{"compound": "Sc2Cr2O7", "space_group": "C2/m", "method": "r2SCAN+U shifted to the HSE06 gap", "direct absorption onset at α = 1 μm⁻¹ [eV]": 3.47, "calculated absorption edge offset above E_g [eV]": 0.03, "direct absorption onset at α = 10 μm⁻¹ [eV]": 3.56, "α at 589 nm (direct transitions only) [per μm]": 0.00, "photovoltaic efficiency limit of a 0.5 μm film from direct optical transitions [%]": 1.4}
{"compound": "MoCoIr2", "space_group": "Ama2", "method": "r²SCAN", "absolute value of the spin moment μ_S at the Co site (SOC included) [Bohr magnetons]": 1.59}
{"compound": "AmCe6O12", "space_group": "R-3, rhombohedral", "method": "r2SCAN+U", "μ_Ce [Bohr magnetons]": 0.55, "μ_Am [Bohr magnetons]": 5.13}
{"compound": "CuScSe2", "space_group": "C2/m", "method": "r2SCAN shifted to the HSE06 gap", "refractive index n along [010] at λ = 589 nm": 3.80, "index of refraction at 18° to the a-axis for a wavelength of 589 nm": 3.82, "principal index of refraction at λ = 589 nm with vibration direction 45° from c": 4.00}
{"compound": "AsCaZn", "space_group": "C2/m, monoclinic", "method": "r²SCAN", "energy spacing of the two uppermost valence bands [eV]": 0.73}
{"compound": "CsNbS4", "space_group": "C2/c, monoclinic", "method": "r2SCAN+rVV10", "shortest S–S distance [angstrom]": 2.06, "NN Nb–S separation [angstrom]": 2.35, "NN Cs–S separation [angstrom]": 3.50}
{"compound": "MgPd2Si", "space_group": "Cmcm, orthorhombic", "method": "r²SCAN", "incompressibility [GPa]": 120}
{"compound": "LiAcTeO5", "space_group": "C2/c", "method": "r²SCAN", "E_hull [meV/atom]": 0.0, "crystal binding energy relative to isolated atoms [eV/atom]": 4.97, "theoretical density [g cm⁻³]": 6.88, "formation enthalpy with spin-orbit coupling [eV/atom]": -2.265}
{"compound": "AgCaI5Rb2", "space_group": "Cmc21, orthorhombic", "method": "r2SCAN+rVV10", "E_hull [meV/atom]": 2, "crystal binding energy relative to isolated atoms [eV/atom]": 3.05, "theoretical density [g cm⁻³]": 4.42, "formation enthalpy with spin-orbit coupling [eV/atom]": -1.440}
{"compound": "Bi4InLa2", "space_group": "P-4m2, tetragonal", "method": "r2SCAN+rVV10", "incompressibility [GPa]": 50}
{"compound": "Rb3AgSi4", "space_group": "Pmmn", "method": "r²SCAN", "energy spacing of the two uppermost valence bands [eV]": 0.00}
{"compound": "MgO3Zn2", "space_group": "P-3m1, trigonal", "method": "r²SCAN", "m*_DOS (electrons) [m_0]": 0.27, "N_C (300 K) [cm⁻³]": 3.6e+18, "energy offset of the second conduction band from the first [eV]": 3.48, "effective hole mass [m_0]": 2.0, "hole DOS effective mass [m_0]": 4.5, "effective valence band density of states (300 K) [cm⁻³]": 2.4e+20}
{"compound": "BaSn2Zn2", "space_group": "P4/nmm, tetragonal", "method": "r²SCAN", "ε_2^inter(3 eV)": 18, "ε_2^inter(5 eV)": 5.3}
{"compound": "AuB2Ir2", "space_group": "I4/mmm, tetragonal", "method": "r²SCAN", "G [GPa]": 94.8, "Young's modulus of elasticity [GPa]": 249, "Poisson ratio": 0.31, "theoretical density [g cm⁻³]": 16.5, "inverse volume compressibility [GPa]": 223, "universal anisotropic index": 0.16}
{"compound": "MnGe3I8", "space_group": "R-3m", "method": "r2SCAN with spin–orbit coupling", "MAE/V [MJ/m³]": 0.0097, "E_MAE [meV per magnetic atom]": 0.026}
{"compound": "LuTc2", "space_group": "P63/mmc, hexagonal", "method": "r²SCAN", "CIE L*": 83, "a* (CIELAB colour)": 2, "colour coordinate b*": 3, "chroma (C*_ab)": 3}
{"compound": "ClFK", "space_group": "I4/mmm, tetragonal", "method": "r2SCAN shifted to the HSE06 gap", "n(E ⊥ c) at 589 nm": 1.46, "index of refraction along c at a wavelength of 589 nm": 2.09}
{"compound": "AgMg2Pt", "space_group": "Fm-3m, cubic", "method": "r²SCAN", "unscreened plasma energy of the conduction electrons [eV]": 7.75, "lowest bulk plasmon energy [eV]": 14.23, "plasmonic quality factor −ε_1/ε_2 at 633 nm": 2.1, "solar absorptance at zero transmittance [%]": 21, "T_lum (film thickness 10 nm) [%]": 40, "mean imaginary part of the interband dielectric function from 800 to 2500 nm": 31}
{"compound": "Rb3Cd2FeCl9", "space_group": "C2/m", "method": "r2SCAN+U+rVV10", "mean atomic volume [Å³ per atom]": 26.5}
{"compound": "AlNiY", "space_group": "P-62m, hexagonal", "method": "r²SCAN", "NN Ni–Al separation [angstrom]": 2.51, "NN Y–Ni separation [angstrom]": 2.84}
{"compound": "BaCa2Rh", "space_group": "Cmcm, orthorhombic", "method": "r²SCAN", "ε_2^inter(0.5 eV)": 25, "ε_2^inter(0.75 eV)": 32, "ε_2^inter(1 eV)": 25, "ε_2^inter(1.25 eV)": 21, "ε_2^inter(1.5 eV)": 17, "ε_2^inter(2 eV)": 14}
{"compound": "AgNi4Sc5", "space_group": "P4/mmm, tetragonal", "method": "r²SCAN", "reflectivity (450 nm) [%]": 35, "reflectivity (550 nm) [%]": 32, "reflectivity (633 nm) [%]": 39, "reflectivity (650 nm) [%]": 41}
{"compound": "InMgSb", "space_group": "Pnma, orthorhombic", "method": "r2SCAN+rVV10 shifted to the HSE06 gap", "RI (long-wavelength limit)": 5.24, "optical dielectric constant": 27.5, "refractive index n (λ = 589 nm)": 5.03, "optical birefringence (λ → ∞)": 1.124, "birefringence (λ = 589 nm)": 1.650, "direct absorption onset at α = 1 μm⁻¹ [eV]": 0.69}
{"compound": "Cs2AgSbBr6 double perovskite", "space_group": "Fm-3m", "method": "r2SCAN+rVV10", "NN Ag–Br separation [angstrom]": 2.78, "NN Sb–Br separation [angstrom]": 2.79, "NN Cs–Br separation [angstrom]": 3.94}